DFT results

Q: What does GFN1-xTB (tight binding) give for ordered In₂Al₀.₅Ga₁.₅NAs₃ (space group Cm) (remark: doubtful: it includes the strain energy of another functional's geometry)?
A: The ΔE_mix vs. Pmm2 In₂Al₂NAs₃ and Pmm2 In₂Ga₂NAs₃ is -11.38 meV atom⁻¹.